[r2SCAN+D4] α-Al2O3, (0001) surface plane, slab thickness = 8.7 Å: ionization energy = 6.88 eV
[r2SCAN] fcc Ag, (001) surface plane, slab thickness = 8.1 Å: density of states within about 0.2 eV of the Fermi energy = 0.265 states/eV per atom
[SevenNet-0 (machine-learned potential)] CrB-type TaB, neutral tantalum vacancy defect, supercell of 28 atoms, under tantalum-rich conditions: defect formation energy = 3.53 eV
[PW91] C3Si [R3m, #160], (11-20) surface plane, slab thickness = 8.5 Å (remark: doubtful: it includes the strain energy of another functional's geometry): surface energy per unit area = 2.25 J m-2
[r2SCAN+D3(BJ)] HfSn2S2Se4 [Cm]: ρ_calc = 5.850 g/cc, average nearest-neighbour interatomic distance = 2.619 angstrom, lattice constant a = 14.01 angstrom, cell length b = 3.747 angstrom, c-axis lattice parameter = 8.930 angstrom, angle between the a and c axes of the conventional cell = 105.5 degrees
[HSE06] monoclinic InGaO3 [C2/m, #12], neutral oxygen vacancy defect (site 1 of 3), supercell of 30 atoms: theoretical largest spacing between adjacent energy levels near the Fermi level = 2.403 eV, theoretical energy gap between occupied and unoccupied states = 2.403 eV; vs measured: undoped InGaO3 (β-Ga2O3 type, C2/m): band gap 3.3 eV (approximate)
[AM05] hcp K [P63/mmc], (0001) surface, 15.6 Å film: density of states within about 0.2 eV of the Fermi energy = 0.829 states/eV per atom
[PBEsol] ZrNbCN [R3m, #160]: E_f = -1.23 eV per atom